Simulation summary

Q: What does r2SCAN give for Sc3GaS6 (#146)?
A: The κph,a (300 K, r2SCAN BTE) is 1.37 W/mK, the BTE-calculated b-direction phonon thermal conductivity κph at room temperature in r2SCAN is 1.37 W/mK, the c-axis κ_lat at room temperature from first-principles Boltzmann transport (r²SCAN) is 1.57 W/mK, the MFP below which phonons contribute 50% of κ_lat at room temperature (r²SCAN, BTE) is 12.4 nm, the average lattice thermal conductivity κL at room temperature without isotope scattering (Boltzmann transport equation, r2SCAN) is 1.44 W/mK and the r2SCAN BTE 4ph share of heat-carrying phonon scattering at room temperature is 14.0 %.

Task: estimate the r2SCAN+rVV10 result for Mg2Ga2TeS4 (#164) (remark: without scattering by electrons; metallic, and in good metals electrons carry most of the heat; the lattice part leaves out scattering by electrons, so may be too high).
Answer: κph,a (300 K, r2SCAN BTE) 8.10 W/mK, BTE-calculated b-direction phonon thermal conductivity κph at room temperature in r2SCAN 8.10 W/mK, c-axis κ_lat at room temperature from first-principles Boltzmann transport (r²SCAN) 1.10 W/mK, average lattice thermal conductivity κL at room temperature without isotope scattering (Boltzmann transport equation, r2SCAN) 5.87 W/mK and lattice thermal conductivity along the most conductive direction at room temperature (dispersion-corrected r2SCAN) 8.1 W/mK

Task: estimate the r2SCAN result for diaspore-type ScO(OH).
Answer: κph,a (300 K, r2SCAN BTE) 11.60 W/mK, BTE-calculated b-direction phonon thermal conductivity κph at room temperature in r2SCAN 26.32 W/mK, c-axis κ_lat at room temperature from first-principles Boltzmann transport (r²SCAN) 10.91 W/mK, MFP below which phonons contribute 50% of κ_lat at room temperature (r²SCAN, BTE) 37.1 nm, average lattice thermal conductivity κL at room temperature without isotope scattering (Boltzmann transport equation, r2SCAN) 16.30 W/mK and r2SCAN BTE 4ph share of heat-carrying phonon scattering at room temperature 5.0 %

Q: What does r2SCAN give for GaSiO3 (#162)?
A: The κph,a (300 K, r2SCAN BTE) is 29.21 W/mK, the BTE-calculated b-direction phonon thermal conductivity κph at room temperature in r2SCAN is 29.21 W/mK, the c-axis κ_lat at room temperature from first-principles Boltzmann transport (r²SCAN) is 28.95 W/mK, the MFP below which phonons contribute 50% of κ_lat at room temperature (r²SCAN, BTE) is 288.2 nm, the average lattice thermal conductivity κL at room temperature without isotope scattering (Boltzmann transport equation, r2SCAN) is 29.41 W/mK and the r2SCAN BTE 4ph share of heat-carrying phonon scattering at room temperature is 3.5 %.

Q: What does r2SCAN+rVV10 give for ordered Cd0.75Zn0.25S (#121)?
A: The κph,a (300 K, r2SCAN BTE) is 8.29 W/mK, the BTE-calculated b-direction phonon thermal conductivity κph at room temperature in r2SCAN is 8.29 W/mK, the c-axis κ_lat at room temperature from first-principles Boltzmann transport (r²SCAN) is 7.72 W/mK, the MFP below which phonons contribute 50% of κ_lat at room temperature (r²SCAN, BTE) is 133.3 nm, the average lattice thermal conductivity κL at room temperature without isotope scattering (Boltzmann transport equation, r2SCAN) is 8.38 W/mK and the r2SCAN BTE 4ph share of heat-carrying phonon scattering at room temperature is 27.9 %.

Task: estimate the r2SCAN result for Na6SrBr8 (#225).
Answer: κph,a (300 K, r2SCAN BTE) 0.97 W/mK, BTE-calculated b-direction phonon thermal conductivity κph at room temperature in r2SCAN 0.97 W/mK, c-axis κ_lat at room temperature from first-principles Boltzmann transport (r²SCAN) 0.97 W/mK, MFP below which phonons contribute 50% of κ_lat at room temperature (r²SCAN, BTE) 17.5 nm, average lattice thermal conductivity κL at room temperature without isotope scattering (Boltzmann transport equation, r2SCAN) 0.97 W/mK and r2SCAN BTE 4ph share of heat-carrying phonon scattering at room temperature 15.3 %

Task: estimate the r2SCAN result for In4AsP3 (Amm2).
Answer: κph,a (300 K, r2SCAN BTE) 37.71 W/mK, BTE-calculated b-direction phonon thermal conductivity κph at room temperature in r2SCAN 32.86 W/mK, c-axis κ_lat at room temperature from first-principles Boltzmann transport (r²SCAN) 35.25 W/mK, MFP below which phonons contribute 50% of κ_lat at room temperature (r²SCAN, BTE) 626.5 nm, average lattice thermal conductivity κL at room temperature without isotope scattering (Boltzmann transport equation, r2SCAN) 35.39 W/mK and r2SCAN BTE 4ph share of heat-carrying phonon scattering at room temperature 27.7 %

Task: estimate the r2SCAN+D4 result for Y2Te5 (#63) (remark: without scattering by electrons; metallic, and in good metals electrons carry most of the heat; the lattice part leaves out scattering by electrons, so may be too high).
Answer: κph,a (300 K, r2SCAN BTE) 3.77 W/mK, BTE-calculated b-direction phonon thermal conductivity κph at room temperature in r2SCAN 0.56 W/mK, c-axis κ_lat at room temperature from first-principles Boltzmann transport (r²SCAN) 3.73 W/mK, average lattice thermal conductivity κL at room temperature without isotope scattering (Boltzmann transport equation, r2SCAN) 2.74 W/mK and lattice thermal conductivity along the most conductive direction at room temperature (dispersion-corrected r2SCAN) 3.8 W/mK

Q: What does r2SCAN give for Cs3Ta(O2)4 (#121)?
A: The κph,a (300 K, r2SCAN BTE) is 0.72 W/mK, the BTE-calculated b-direction phonon thermal conductivity κph at room temperature in r2SCAN is 0.72 W/mK, the c-axis κ_lat at room temperature from first-principles Boltzmann transport (r²SCAN) is 0.73 W/mK, the MFP below which phonons contribute 50% of κ_lat at room temperature (r²SCAN, BTE) is 6.5 nm, the average lattice thermal conductivity κL at room temperature without isotope scattering (Boltzmann transport equation, r2SCAN) is 0.72 W/mK and the r2SCAN BTE 4ph share of heat-carrying phonon scattering at room temperature is 20.1 %.

Q: What does r2SCAN give for AgCuAl2S4 (#121)?
A: The κph,a (300 K, r2SCAN BTE) is 4.06 W/mK, the BTE-calculated b-direction phonon thermal conductivity κph at room temperature in r2SCAN is 4.06 W/mK, the c-axis κ_lat at room temperature from first-principles Boltzmann transport (r²SCAN) is 1.84 W/mK, the MFP below which phonons contribute 50% of κ_lat at room temperature (r²SCAN, BTE) is 16.4 nm, the average lattice thermal conductivity κL at room temperature without isotope scattering (Boltzmann transport equation, r2SCAN) is 3.33 W/mK and the r2SCAN BTE 4ph share of heat-carrying phonon scattering at room temperature is 20.3 %.

Task: estimate the r2SCAN result for AgZnMn4Se8 (F-43m) (remark: without scattering by electrons or spins; metallic, and in good metals electrons carry most of the heat; the lattice part leaves out scattering by electrons, so may be too high).
Answer: κph,a (300 K, r2SCAN BTE) 2.31 W/mK, BTE-calculated b-direction phonon thermal conductivity κph at room temperature in r2SCAN 2.31 W/mK, c-axis κ_lat at room temperature from first-principles Boltzmann transport (r²SCAN) 2.31 W/mK, average lattice thermal conductivity κL at room temperature without isotope scattering (Boltzmann transport equation, r2SCAN) 2.33 W/mK and lattice thermal conductivity along the most conductive direction at room temperature (BTE, r2SCAN) 2.31 W/mK

Q: What does r2SCAN give for In6TeO12 (R-3)?
A: The κph,a (300 K, r2SCAN BTE) is 4.63 W/mK, the BTE-calculated b-direction phonon thermal conductivity κph at room temperature in r2SCAN is 4.63 W/mK, the c-axis κ_lat at room temperature from first-principles Boltzmann transport (r²SCAN) is 6.02 W/mK, the MFP below which phonons contribute 50% of κ_lat at room temperature (r²SCAN, BTE) is 65.3 nm, the average lattice thermal conductivity κL at room temperature without isotope scattering (Boltzmann transport equation, r2SCAN) is 5.10 W/mK and the r2SCAN BTE 4ph share of heat-carrying phonon scattering at room temperature is 14.0 %.

Q: What does r2SCAN+rVV10 give for SrCaMgAs2 (#36)?
A: The κph,a (300 K, r2SCAN BTE) is 3.61 W/mK, the BTE-calculated b-direction phonon thermal conductivity κph at room temperature in r2SCAN is 2.26 W/mK, the c-axis κ_lat at room temperature from first-principles Boltzmann transport (r²SCAN) is 2.62 W/mK, the MFP below which phonons contribute 50% of κ_lat at room temperature (r²SCAN, BTE) is 25.8 nm, the average lattice thermal conductivity κL at room temperature without isotope scattering (Boltzmann transport equation, r2SCAN) is 2.86 W/mK and the r2SCAN BTE 4ph share of heat-carrying phonon scattering at room temperature is 8.2 %.

Task: estimate the r2SCAN result for La3B2N3 (#10) (remark: without scattering by electrons; metallic, and in good metals electrons carry most of the heat; the lattice part leaves out scattering by electrons, so may be too high).
Answer: κph,a (300 K, r2SCAN BTE) 4.73 W/mK, BTE-calculated b-direction phonon thermal conductivity κph at room temperature in r2SCAN 5.44 W/mK, c-axis κ_lat at room temperature from first-principles Boltzmann transport (r²SCAN) 4.56 W/mK, average lattice thermal conductivity κL at room temperature without isotope scattering (Boltzmann transport equation, r2SCAN) 4.89 W/mK and lattice thermal conductivity along the most conductive direction at room temperature (BTE, r2SCAN) 5.44 W/mK

Q: What does r2SCAN give for Ca2Hf7O16 (#148)?
A: The κph,a (300 K, r2SCAN BTE) is 4.72 W/mK, the BTE-calculated b-direction phonon thermal conductivity κph at room temperature in r2SCAN is 4.72 W/mK, the c-axis κ_lat at room temperature from first-principles Boltzmann transport (r²SCAN) is 4.75 W/mK, the MFP below which phonons contribute 50% of κ_lat at room temperature (r²SCAN, BTE) is 40.6 nm, the average lattice thermal conductivity κL at room temperature without isotope scattering (Boltzmann transport equation, r2SCAN) is 4.74 W/mK and the r2SCAN BTE 4ph share of heat-carrying phonon scattering at room temperature is 4.7 %.

Task: estimate the r2SCAN result for Tm3CrO6 (#148) (remark: without scattering by spins).
Answer: κph,a (300 K, r2SCAN BTE) 15.22 W/mK, BTE-calculated b-direction phonon thermal conductivity κph at room temperature in r2SCAN 15.22 W/mK, c-axis κ_lat at room temperature from first-principles Boltzmann transport (r²SCAN) 12.61 W/mK, average lattice thermal conductivity κL at room temperature without isotope scattering (Boltzmann transport equation, r2SCAN) 14.35 W/mK and lattice thermal conductivity along the most conductive direction at room temperature (BTE, r2SCAN) 15.22 W/mK

Q: What does r2SCAN give for Cd3SeS2 (Cc)?
A: The κph,a (300 K, r2SCAN BTE) is 7.56 W/mK, the BTE-calculated b-direction phonon thermal conductivity κph at room temperature in r2SCAN is 6.61 W/mK, the c-axis κ_lat at room temperature from first-principles Boltzmann transport (r²SCAN) is 7.42 W/mK, the MFP below which phonons contribute 50% of κ_lat at room temperature (r²SCAN, BTE) is 204.3 nm, the average lattice thermal conductivity κL at room temperature without isotope scattering (Boltzmann transport equation, r2SCAN) is 7.27 W/mK and the r2SCAN BTE 4ph share of heat-carrying phonon scattering at room temperature is 29.8 %.

Q: What does r2SCAN+rVV10 give for HfSeS (#156)?
A: The κph,a (300 K, r2SCAN BTE) is 14.42 W/mK, the BTE-calculated b-direction phonon thermal conductivity κph at room temperature in r2SCAN is 14.42 W/mK, the c-axis κ_lat at room temperature from first-principles Boltzmann transport (r²SCAN) is 2.36 W/mK, the MFP below which phonons contribute 50% of κ_lat at room temperature (r²SCAN, BTE) is 71.3 nm, the average lattice thermal conductivity κL at room temperature without isotope scattering (Boltzmann transport equation, r2SCAN) is 10.48 W/mK and the r2SCAN BTE 4ph share of heat-carrying phonon scattering at room temperature is 7.0 %.

Q: What does r2SCAN give for OsSb4 (#12)?
A: The κph,a (300 K, r2SCAN BTE) is 15.05 W/mK, the BTE-calculated b-direction phonon thermal conductivity κph at room temperature in r2SCAN is 19.05 W/mK, the c-axis κ_lat at room temperature from first-principles Boltzmann transport (r²SCAN) is 12.37 W/mK, the MFP below which phonons contribute 50% of κ_lat at room temperature (r²SCAN, BTE) is 94.8 nm, the average lattice thermal conductivity κL at room temperature without isotope scattering (Boltzmann transport equation, r2SCAN) is 15.89 W/mK and the r2SCAN BTE 4ph share of heat-carrying phonon scattering at room temperature is 4.2 %.

Q: What does r2SCAN+rVV10 give for InS (#194)?
A: The κph,a (300 K, r2SCAN BTE) is 15.75 W/mK, the BTE-calculated b-direction phonon thermal conductivity κph at room temperature in r2SCAN is 15.75 W/mK, the c-axis κ_lat at room temperature from first-principles Boltzmann transport (r²SCAN) is 2.20 W/mK, the MFP below which phonons contribute 50% of κ_lat at room temperature (r²SCAN, BTE) is 82.9 nm, the average lattice thermal conductivity κL at room temperature without isotope scattering (Boltzmann transport equation, r2SCAN) is 11.32 W/mK and the r2SCAN BTE 4ph share of heat-carrying phonon scattering at room temperature is 15.0 %.

Task: estimate the r2SCAN result for huntite-type PrGa3(BO3)4.
Answer: κph,a (300 K, r2SCAN BTE) 4.82 W/mK, BTE-calculated b-direction phonon thermal conductivity κph at room temperature in r2SCAN 4.82 W/mK, c-axis κ_lat at room temperature from first-principles Boltzmann transport (r²SCAN) 5.29 W/mK, MFP below which phonons contribute 50% of κ_lat at room temperature (r²SCAN, BTE) 12.8 nm, average lattice thermal conductivity κL at room temperature without isotope scattering (Boltzmann transport equation, r2SCAN) 5.03 W/mK and r2SCAN BTE 4ph share of heat-carrying phonon scattering at room temperature 18.1 %

Task: estimate the r2SCAN result for Cu2InGaO4 (#164).
Answer: κph,a (300 K, r2SCAN BTE) 9.95 W/mK, BTE-calculated b-direction phonon thermal conductivity κph at room temperature in r2SCAN 9.95 W/mK, c-axis κ_lat at room temperature from first-principles Boltzmann transport (r²SCAN) 21.44 W/mK, MFP below which phonons contribute 50% of κ_lat at room temperature (r²SCAN, BTE) 73.3 nm, average lattice thermal conductivity κL at room temperature without isotope scattering (Boltzmann transport equation, r2SCAN) 14.03 W/mK and r2SCAN BTE 4ph share of heat-carrying phonon scattering at room temperature 9.8 %

Task: estimate the r2SCAN+rVV10 result for Mg2Ga2Se4S (#164).
Answer: κph,a (300 K, r2SCAN BTE) 6.40 W/mK, BTE-calculated b-direction phonon thermal conductivity κph at room temperature in r2SCAN 6.40 W/mK, c-axis κ_lat at room temperature from first-principles Boltzmann transport (r²SCAN) 0.99 W/mK, MFP below which phonons contribute 50% of κ_lat at room temperature (r²SCAN, BTE) 31.1 nm, average lattice thermal conductivity κL at room temperature without isotope scattering (Boltzmann transport equation, r2SCAN) 4.69 W/mK and r2SCAN BTE 4ph share of heat-carrying phonon scattering at room temperature 8.2 %

Q: What does r2SCAN+rVV10 give for Ca2Bi2Se5 (#164)?
A: The κph,a (300 K, r2SCAN BTE) is 3.18 W/mK, the BTE-calculated b-direction phonon thermal conductivity κph at room temperature in r2SCAN is 3.18 W/mK, the c-axis κ_lat at room temperature from first-principles Boltzmann transport (r²SCAN) is 0.79 W/mK, the MFP below which phonons contribute 50% of κ_lat at room temperature (r²SCAN, BTE) is 22.3 nm, the average lattice thermal conductivity κL at room temperature without isotope scattering (Boltzmann transport equation, r2SCAN) is 2.41 W/mK and the r2SCAN BTE 4ph share of heat-carrying phonon scattering at room temperature is 7.0 %.